* GaCu2Mn [P4/mmm], point defect Cu_{Mn}^{×}, supercell of 32 atoms: optPBE-vdW density of states N(E) averaged over approximately EF ± 0.4 eV 0.458 states/eV per atom, spin polarization ratio near the Fermi energy 0.87 %, total spin magnetic moment of the cell 2.905 μB, maximum atom-resolved spin moment 3.204 μB
* Al2InY5 [Fmmm], point defect In_{Al}^{×}, supercell of 32 atoms: OFR2 density of states N(E) averaged over approximately EF ± 0.4 eV 1.028 states/eV per atom